α-cristobalite SiO2(101) with 4.9 Q3 silanols per nm², etch step (*O)3Si(OH) + HF(g) + NH3(g) → (*O)3SiF + H2O(g) + NH3(g) (HF replacing OH, with NH3 as the proton's relay), 1.63 nm² slab cell
functional: rev-vdW-DF2//r2SCAN+rVV10
remark: not checked against measurements; a proton is already shared or passed in the adsorbed state; other bonds change too
ΔEco-ads of the two molecules prior to reaction (negative means binding): -1.81 eV

amorphous Si3N4 with NH2 and NH surface densities of 4.3 and 4.3 nm⁻², etch step (*N)2(*NH)Si(OH) + H2O(g) + H2O(g) → (*N)2Si(OH)2···*NH2 + H2O(g) (H2O adding across the Si-N back bond (to *NH), with a second H2O as the proton's relay), initial Si coordination: O 1.64, N 1.71, N 1.79, N 1.86 Å, cell area 1.16 nm²
functional: r2SCAN+rVV10
remark: not checked against measurements; one patch of a glass that a learned potential made; one site of one small amorphous model; the surface is metastable, as it has a lower form
pre-reaction coadsorption energy of the two molecules (negative values indicate binding): -1.42 eV